Calculated properties

Compound & Space group & Case & Method & Change of net moment [μB] \\
\hline
orthorhombic Cd2ZnSe2S & Cmc2_1 & neutral Cd vacancy, Cd-rich regime & r2SCAN+rVV10 & 0.0 \\
orthorhombic cobalt chromate (CoCrO4) & Cmcm & neutral Co vacancy, Co-rich regime & r2SCAN+U & 5 \\